Simulation summary

rhombohedral MnS [R-3m, #166], +3.6% biaxial strain in the (0001) plane, other dimensions held | DFT-LDA (remark: doubtful) | conduction-band effective mass 0.90 m_0
ScCu3Se3 [R-3], +1.5% biaxial strain in the (0001) plane | vdW-DF-cx | conduction-band effective mass 1.32 m_0
pyrochlore Bi2Sn2O7 [Fd-3m], +1.5% biaxial strain in the (001) plane | DFT (PBEsol) | conduction-band effective mass 0.39 m_0
orthorhombic TaNbO5 [Pmc21, #26], +3% biaxial strain in the (010) plane | RPBE (remark: doubtful) | conduction-band effective mass 1.04 m_0
orthorhombic W2MoO9 [Cmmm, #65], +0.75% shear strain between [001] and [010] | DFT (PBEsol) (remark: doubtful: the gap is so narrow that the bands may be inverted) | conduction-band effective mass 0.22 m_0
tetragonal LaOCl [P4/nmm, #129] | PBEsol+D3(BJ) | conduction-band effective mass 0.86 m_0
trigonal GaAl2As3 [P3m1, #156], -1.6% uniaxial strain along [1-100] | MS2 (remark: doubtful) | conduction-band effective mass 0.34 m_0
Al2PSb [R3m], -2% uniaxial strain along [0001] | WC | conduction-band effective mass 0.15 m_0
monoclinic Ba2Bi2O2Se3 [C2/m, #12] | DFT (PBEsol) | conduction-band effective mass 0.33 m_0
W3MoSe8 [Imm2], -0.75% biaxial strain in the (010) plane | PBE+D3(BJ) (remark: doubtful) | conduction-band effective mass 0.46 m_0
cubic Rb2CuSbCl6 [Fm-3m, #225] | r2SCAN meta-GGA | conduction-band effective mass 0.37 m_0
cubic Sr3AsSb [Pm-3m, #221], at 1 GPa | DFT (PBEsol) (remark: doubtful: the gap is so narrow that the bands may be inverted) | conduction-band effective mass 0.03 m_0
Al3PAs2 [P3m1], on the lattice of Ga3PAs2 | DFT (PBEsol) | conduction-band effective mass 0.31 m_0
cubic Na2KBiF6 [Fm-3m, #225] | DFT (PBE) | conduction-band effective mass 1.43 m_0
monoclinic AlB4N5 [Cm, #8] | rev-vdW-DF2 | conduction-band effective mass 0.88 m_0
antifluorite Li2Se | DFT (PBEsol) | conduction-band effective mass 0.37 m_0